Computed values

Within r²SCAN, Se4 Ta2 Tl1 [#44] is found to have a lowest plasma frequency of any direction of 0.40 eV, a highest plasma frequency of any direction of 2.72 eV, a root-mean-square Fermi velocity of 3.44 10⁵ m/s, a resistivity times mean free path of 37.8 10⁻¹⁶ Ω m², a resistivity times mean free path, along the best axis of 23.1 10⁻¹⁶ Ω m² and a spin polarisation of the current, negative for the minority spin of 0.0 %.
Cd4 Pt1 [#229] was studied in GGA-PBEsol, where its net magnetic moment equals 0.0 μB per atom.
Within r²SCAN, Li2Ge2O5 [P4/nmm] is found to have a theoretical band gap of 3.4 eV.
Ba2CaLaSb3 [P3c1] (temperature: 600) was studied in r²SCAN+rVV10, where its lattice thermal conductivity along c at 600 K by the Boltzmann equation in r2SCAN equals 0.58 W/(m K).